DFT results

At the DD-RSH-CAM with spin-orbit coupling level, Tl$_2$SnCl$_6$ (thallium hexachlorostannate) (space group Fm-3m) shows a computed band gap of 4.56 eV.
At the r²SCAN, averaged at 300 K level, K2NiF4-type calcium orthogermanate shows a mean hole mass of 1.424 mₑ.